Simulation summary

formula; functional; remark; result
triclinic calcium pyrovanadate (001)/tetragonal Na2HgO2(110); r2SCAN+rVV10; -; "separation work 0.767 J m-2; minimum distance across the interface d_min 2.15 Å; interfacial dipole energy 1.04 eV"
HfB2 on InAlAs2(001); r2SCAN with HSE06 band edges; "this method failed a lab check: a barrier's change between two contacts on one III–V crystal; this method failed a lab check: a barrier's change between two nitrides or other such compounds on Si or Ge"; "n-type barrier height 0.520 eV; p-type barrier height 0.840 eV"
SrHfO3/Sr0.5Pb0.5HfO3 on KTa0.75Nb0.25O3(001); a dielectric-dependent hybrid with spin–orbit coupling; -; "valence band offset (SrHfO3 relative to Sr0.5Pb0.5HfO3) -1.18 eV; calculated band gap E_g of SrHfO3 6.31 eV; calculated band gap E_g of Sr0.5Pb0.5HfO3 3.88 eV"
nickel(001) deposited on K-terminated potassium magnesium fluoride (001); r2SCAN+rVV10 with HSE06 band edges; -; n-type barrier height 5.53 eV
tetragonal Zr3GeO8(101)/monoclinic arsenic telluride (001) heterojunction; r2SCAN+rVV10 with HSE06 band edges; -; "valence band offset (Zr3GeO8 relative to As2Te3) -2.90 eV; conduction band offset (Zr3GeO8 relative to As2Te3) 2.15 eV"
tetragonal SrNb4O6(001)/tetragonal KGa3(112); r2SCAN+rVV10; -; "minimum distance across the interface d_min 2.63 Å; interfacial dipole energy -0.429 eV"
Cmcm YSi(010) on Pmn21 Cu2HgSiS4(010); r2SCAN+rVV10; -; "minimum distance across the interface d_min 2.36 Å; interfacial dipole energy -2.23 eV"
orthorhombic perovskite SRO(010)/cubic HfW2(100); r2SCAN+rVV10; -; "separation work 6.42 J m-2; minimum distance across the interface d_min 1.99 Å; contact potential 0.755 eV"